formula; symmetry; case; theory; E_f(q = +1, EF = E_VBM) [eV]; E_f(q = 0, EF = E_VBM) [eV]; E_f(q = -1, EF = E_VBM) [eV]
C6H4CsNO3; P2_1/c; H vacancy, site 4e at 0.43 0.12 0.7, in equilibrium with the phases into which the crystal would decompose; r2SCAN+rVV10 with HSE06 band edges; 1.38; 2.35; 5.24